DFT results

At the PBEsol ΔSCF on r2SCAN+rVV10 geometries level, a W atom (in C10H24N3W; bonded to 3 N, and to 3 N and Al of the surface) of reacted W(NtBu)2(NMe2)2 (split into C10H24N3W (on Al and N) and C2H6N (on Al)) on bare AlN(10-10) (coverage 0.59 per nm²) (remark: not checked against measurements; other products may be lower; less sure, as electrons probably drifted into a level that the hole pulls down; less sure for a transition metal in a compound) shows a core-level W 4f7/2 binding-energy shift (relative to W bonded to 4 N in gaseous W(NtBu)2(NMe2)2) of 0.81 eV.
According to PBEsol ΔSCF on r2SCAN+rVV10 geometries, a W atom (bonded to 6 Cl, and to Rh of the surface) of intact adsorbed WCl6 on bare Rh(111) (coverage 1.01 per nm²) (remark: not checked against measurements; at best metastable, as a reacted form is lower; less sure for a transition metal in a compound) has a work-function-corrected W 4f7/2 binding energy shift vs. W with 6 bonded Cl neighbours in WCl6 vapour (Φ of the adsorbate-free surface added) of -4.91 eV.
According to r2SCAN ΔSCF on r2SCAN+rVV10 geometries, a W atom (bonded to 6 F, and to N and Ta of the surface) of intact adsorbed WF6 on distorted cubic TaN(100) without adsorbates (coverage 0.65 per nm²) (remark: not checked against measurements; the thin slab distorts; the surface is metastable, as it has a lower form; a lower magnetic state wasn't used; the slab is probably too thin, so it may be 0.4 eV off; a bond of the surface opens; less sure for a transition metal in a compound) has a work-function-corrected W 4f7/2 binding energy shift vs. W with 6 bonded F neighbours in WF6 vapour (Φ of the adsorbate-free surface added) of -9.09 eV, an initial-state W 4f7/2 binding energy shift (vs. W bound to 6 F in gaseous WF6, work function of the adsorbate-free surface added) of -5.09 eV and a final-state (FS) term of the W 4f7/2 CLS (ref. W bound to 6 F in WF6 gas, adsorbate-free surface WF added) of -4.00 eV.
According to PBEsol ΔSCF on r2SCAN+rVV10 geometries, a W atom (in a molecule with no bond to the surface; bonded to 6 Cl) of intact adsorbed WCl6 on OH-terminated amorphous SiO2 (4.1 OH nm⁻²) (coverage 0.69 per nm²) (remark: not checked against measurements; one small patch, and a learned potential made the glass; the surface is metastable, as it has a lower form; less sure, as electrons probably drifted into a level that the hole pulls down; less sure for a transition metal in a compound) has a ΔEB(W 4f7/2) relative to W bound to 6 Cl in WCl6(g) of -0.63 eV.
According to r2SCAN ΔSCF on r2SCAN+rVV10 geometries, a W atom (in Cl3OW; bonded to O and 3 Cl, and to O and Ir of the surface) of reacted WOCl4 (split into Cl3OW (on Ir and O) and Cl (on Ir)) on Ir(111)-(2×2)-O (θ = 1/4, fcc sites) (coverage 0.98 per nm²) (remark: not checked against measurements; other products may be lower; less sure for a transition metal in a compound) has a W 4f7/2 CLS after adding the surface's pre-adsorption work function (ref. W bonded to O and 4 Cl in WOCl4 gas) of -3.61 eV, an initial-state part of the W 4f7/2 shift (relative to W bonded to O and 4 Cl in gaseous WOCl4, after adding the adsorbate-free surface's work function) of -0.53 eV and a final-state (screening) part of the W 4f7/2 shift (relative to W bonded to O and 4 Cl in gaseous WOCl4, after adding the adsorbate-free surface's work function) of -3.08 eV.
According to r2SCAN ΔSCF on r2SCAN+rVV10 geometries, a W atom (in F5W; bonded to 5 F, and to 2 O of the surface) of the adsorbed product of the step WF6 → WF5* + F* on bare MgO(100) (coverage 0.71 per nm²) (remark: not checked against measurements; the product may have lower forms; less sure, as electrons probably drifted into a level that the hole pulls down; less sure for a transition metal in a compound) has a ΔEB(W 4f7/2) relative to W bound to 6 F in WF6(g) of -4.90 eV and a W 4f7/2 final-state shift (screening part only) vs. W bonded to 6 F in WF6(g) of -1.53 eV.